Simulation summary

Task: estimate the rev-vdW-DF2 result for the reaction Ru(tmm)(CO)3* → Ru(CO)3* + tmm* on Ru(10-15) precovered with 8.9 CO per nm² (1.69 nm² cell, tmm: trimethylenemethane) (remark: this method missed its lab check on clean surfaces' barriers; the saddle has no imaginary mode on a rigid slab).
Answer: energy of the transition state relative to the gas-phase reactant -1.99 eV

Task: estimate the rev-vdW-DF2 result for the reaction Mo((CH3)3CN)2Cl2* → Mo((CH3)3CN)2Cl* + Cl* on Mo(110) precovered with 2.3 (CH3)3CN per nm² (1.75 nm² cell) (remark: this method missed its lab check on clean surfaces' barriers; the saddle has no imaginary mode on a rigid slab).
Answer: energy of the transition state relative to the gas-phase reactant -3.27 eV

Q: What does rev-vdW-DF2 give for the reaction Cu(hfac)(vtms)* → Cu(vtms)* + hfac* on Al-terminated θ-CuAl2(001) precovered with 13.7 H per nm² (1.83 nm² cell, hfac: hexafluoroacetylacetonate, vtms: vinyltrimethylsilane, SiC5H12) (remark: this method missed its lab check on clean surfaces' barriers; the surface itself rearranges; the layer rearranges into a higher form than its reference, and a lower one may exist; may include a further rebuilding of the surface)?
A: The energy of the transition state relative to the gas-phase reactant is -2.64 eV.

Task: estimate the RPBE//rev-vdW-DF2 result for the elementary step W(CH3)6* → W(CH3)5* + CH3* on the Si-terminated tetragonal WSi2(112) slab bearing 14.5 additional Si adatoms per nm² (1.24 nm² cell) (remark: the search may have missed a lower arrangement of the layer).
Answer: energy of the transition state relative to the gas-phase reactant 0.93 eV